According to HSE06, orthorhombic IrVSi [Pnma, no. 62] has a calculated band gap of 0.00 eV.

At the HSE06 level, trigonal CuEuTeO6 [P-31c, no. 163] shows a calculated band gap of 2.88 eV.

According to HSE06, Ba2RhP [R3m] has a calculated band gap of 0.00 eV.

In experiments on BaCu2S2 (α, Pnma), the band gap is 2.3 eV. According to HSE06, BaCu2S2 [I4/mmm] has a calculated band gap of 1.45 eV.

According to HSE06, triclinic C14H10N2O4PtS4 [P-1, no. 2] has a calculated band gap of 1.70 eV.

According to r²SCAN, tetragonal CoScAsH [P4/nmm, no. 129] has a calculated band gap of 0.00 eV.

According to HSE06, NaLiZrSe3 [P21/m] has a calculated band gap of 1.87 eV.

At the HSE06 level, monoclinic VPO4·2H2O [P2_1/c, no. 14] shows a calculated band gap of 3.11 eV.